With r2SCAN+rVV10, we obtain for a slab model of the tetragonal Hf<sub>0.5</sub>Zr<sub>0.5</sub>O<sub>2</sub> (112) surface (P42/nmc, free-standing, 6 cation layers) (hkl relative to a 3.6 Å × 3.6 Å × 5.2 Å cell, alternating Hf and Zr cation planes, unpassivated) (remark: not checked against measurements; the film left that phase as it relaxed, and what it became depends on the search) a mean effective coordination number CN_eff for cation plane 1 from the top surface and its counterpart from the bottom surface of 5.3, a mean effective coordination number CN_eff for cation plane 2 from the top surface and its counterpart from the bottom surface of 6.6 and a mean effective coordination number CN_eff for cation plane 3 from the top surface and its counterpart from the bottom surface of 6.9.